Calculated properties

FePd4 in I4/m by EAM (force field) => VRH shear modulus G 54.71 GPa, aggregate Young's modulus Y (VRH) 150.4 GPa, c11 258.5 GPa, c12 159.7 GPa, c13 179.8 GPa, c33 240.4 GPa
Ag2In2STe3 in C2 by r2SCAN meta-GGA => VRH shear modulus G 14.33 GPa, aggregate Young's modulus Y (VRH) 38.79 GPa, VRH Poisson's ratio 0.353, longitudinal sound speed in the polycrystalline material 3.333 km s⁻¹, transverse wave speed c_T in a polycrystalline solid 1.588 km s⁻¹, θ_D from elastic constants 168.6 K
ZrW2 in P63/mmc by EAM (force field) => VRH shear modulus G 96.40 GPa, aggregate Young's modulus Y (VRH) 252.2 GPa, c11 351.9 GPa, c12 150.6 GPa, c13 154.0 GPa, c33 347.1 GPa
Pt7Cu5 in P4mm by PET-OMat-S (machine-learned potential) => VRH shear modulus G 58.11 GPa, aggregate Young's modulus Y (VRH) 158.4 GPa, c11 303.0 GPa, c12 126.2 GPa, c13 170.9 GPa, c33 210.0 GPa
Ca3Zn3Cd in Imm2 by PET-MAD-S 1.6 (machine-learned potential) => VRH shear modulus G 16.99 GPa, aggregate Young's modulus Y (VRH) 43.92 GPa, highest phonon frequency at q = 0 for the cell used in the calculation 188.1 1/cm, mixing energy relative to Ca3Zn4 and Ca3Cd4 in the Immm structure 20.34 meV atom⁻¹, VRH Poisson's ratio 0.293, longitudinal sound speed in the polycrystalline material 3.776 km s⁻¹
LaScAs2Te2 in Pmn21 by MACE-MPA-0 (machine-learned potential) => VRH shear modulus G 29.89 GPa, aggregate Young's modulus Y (VRH) 76.31 GPa, highest phonon frequency at q = 0 for the cell used in the calculation 191.7 1/cm, mixing energy relative to ScAsTe and LaAsTe in the Pnma structure 26.75 meV atom⁻¹, VRH Poisson's ratio 0.277, longitudinal sound speed in the polycrystalline material 3.920 km s⁻¹
Sr2Ag2ZrSe2S3 in C2/m by SevenNet-0+D3(BJ) (machine-learned potential) => VRH shear modulus G 21.03 GPa, aggregate Young's modulus Y (VRH) 56.44 GPa, highest phonon frequency at q = 0 for the cell used in the calculation 286.2 1/cm, mixing energy relative to Sr2Ag2ZrS5 and Sr2Ag2ZrSe5 in the C2/m structure -1.797 meV atom⁻¹, VRH Poisson's ratio 0.342, longitudinal sound speed in the polycrystalline material 4.053 km s⁻¹
SrIr in Pnma by PET-OMat-S (machine-learned potential) => VRH shear modulus G 21.75 GPa, aggregate Young's modulus Y (VRH) 57.93 GPa, highest phonon frequency at q = 0 for the cell used in the calculation 259.8 1/cm, VRH Poisson's ratio 0.332, longitudinal sound speed in the polycrystalline material 3.253 km s⁻¹, transverse wave speed c_T in a polycrystalline solid 1.632 km s⁻¹
HfZrMoGe2 in Cmmm by PET-OMat-S (machine-learned potential) => VRH shear modulus G 93.15 GPa, aggregate Young's modulus Y (VRH) 231.7 GPa, highest phonon frequency at q = 0 for the cell used in the calculation 285.2 1/cm, mixing energy relative to Hf2MoGe2 and Zr2MoGe2 in the P4/mbm structure 1.579 meV atom⁻¹, VRH Poisson's ratio 0.244, longitudinal sound speed in the polycrystalline material 5.371 km s⁻¹
ScTiCo2 in P4/mmm by PET-OMat-S (machine-learned potential) => VRH shear modulus G 51.10 GPa, aggregate Young's modulus Y (VRH) 135.5 GPa, c11 189.5 GPa, c12 89.47 GPa, c13 105.3 GPa, c33 188.7 GPa
CuAl2Se4 in I-42m by PET-OMat-S (machine-learned potential) => VRH shear modulus G 20.66 GPa, aggregate Young's modulus Y (VRH) 51.61 GPa, c11 53.78 GPa, c12 32.46 GPa, c13 21.53 GPa, c33 51.22 GPa
Sc8CdAg3 in C2/m by MACE-MPA-0 (machine-learned potential) => VRH shear modulus G 26.45 GPa, aggregate Young's modulus Y (VRH) 68.23 GPa, highest phonon frequency at q = 0 for the cell used in the calculation 187.8 1/cm, mixing energy relative to Sc2Cd and Sc2Ag in the I4/mmm structure 6.070 meV atom⁻¹, VRH Poisson's ratio 0.290, longitudinal sound speed in the polycrystalline material 4.286 km s⁻¹
YAgHfS4 in Imma by DFT (PBEsol) => VRH shear modulus G 25.00 GPa, aggregate Young's modulus Y (VRH) 67.27 GPa, VRH Poisson's ratio 0.345
CuNi5Ag6Al4 in Fmm2 by EAM (force field) => VRH shear modulus G 32.47 GPa, aggregate Young's modulus Y (VRH) 88.94 GPa, highest phonon frequency at q = 0 for the cell used in the calculation 283.2 1/cm, mixing energy relative to Cu3Ag3Al2 and Ni3Ag3Al2 in the Pmm2 structure 0.900 meV atom⁻¹, VRH Poisson's ratio 0.370, longitudinal sound speed in the polycrystalline material 4.541 km s⁻¹
Ti4InSbN2 in P-6m2 by MACE-MPA-0 (machine-learned potential) => VRH shear modulus G 80.23 GPa, aggregate Young's modulus Y (VRH) 204.9 GPa, c11 259.4 GPa, c12 99.75 GPa, c13 96.00 GPa, c33 276.1 GPa
HfNbMn2 in P4/mmm by MACE-MPA-0 (machine-learned potential) => VRH shear modulus G 82.85 GPa, aggregate Young's modulus Y (VRH) 217.4 GPa, c11 352.3 GPa, c12 108.3 GPa, c13 115.9 GPa, c33 347.6 GPa
SiTeI in C2/m by optPBE-vdW => VRH shear modulus G 7.96 GPa, aggregate Young's modulus Y (VRH) 20.04 GPa, VRH Poisson's ratio 0.259
RuIrO4 in Cmmm by SevenNet-l3i5 (machine-learned potential) => VRH shear modulus G 73.59 GPa, aggregate Young's modulus Y (VRH) 201.4 GPa, VRH Poisson's ratio 0.369, longitudinal sound speed in the polycrystalline material 6.258 km s⁻¹, transverse wave speed c_T in a polycrystalline solid 2.855 km s⁻¹, θ_D from elastic constants 431.4 K
InGa5TeSe5 in Cm by rVV10 => VRH shear modulus G 15.30 GPa, aggregate Young's modulus Y (VRH) 39.00 GPa, VRH Poisson's ratio 0.274
GaGe3C3N in Pm by DFT (PBEsol) => VRH shear modulus G 139.9 GPa, aggregate Young's modulus Y (VRH) 335.1 GPa, VRH Poisson's ratio 0.197, Vickers hardness predicted by an empirical model 21.13 GPa, longitudinal sound speed in the polycrystalline material 7.894 km s⁻¹, transverse wave speed c_T in a polycrystalline solid 4.848 km s⁻¹
Sc2Ag3Ga2 in Cmmm by MACE-MPA-0 (machine-learned potential) => VRH shear modulus G 31.62 GPa, aggregate Young's modulus Y (VRH) 83.09 GPa, VRH Poisson's ratio 0.314, longitudinal sound speed in the polycrystalline material 4.064 km s⁻¹, transverse wave speed c_T in a polycrystalline solid 2.116 km s⁻¹, θ_D from elastic constants 266.2 K
Sr4Pd8InGa3 in Fmm2 by PET-OMat-S (machine-learned potential) => VRH shear modulus G 21.02 GPa, aggregate Young's modulus Y (VRH) 55.20 GPa, highest phonon frequency at q = 0 for the cell used in the calculation 214.8 1/cm, mixing energy relative to SrPd2In and SrPd2Ga in the Pmmn structure 2.924 meV atom⁻¹, VRH Poisson's ratio 0.313, longitudinal sound speed in the polycrystalline material 3.359 km s⁻¹
PdAuSn4 in P4/mmm by PET-OMAD-S (machine-learned potential) => VRH shear modulus G 10.23 GPa, aggregate Young's modulus Y (VRH) 29.39 GPa, c11 89.71 GPa, c12 76.77 GPa, c13 64.78 GPa, c33 99.91 GPa
La3YPtCu3 in Pmm2 by MACE-MPA-0 (machine-learned potential) => VRH shear modulus G 14.54 GPa, aggregate Young's modulus Y (VRH) 39.75 GPa, highest phonon frequency at q = 0 for the cell used in the calculation 130.8 1/cm, mixing energy relative to Y4PtCu3 and La4PtCu3 in the Pmm2 structure 11.45 meV atom⁻¹, VRH Poisson's ratio 0.367, longitudinal sound speed in the polycrystalline material 3.034 km s⁻¹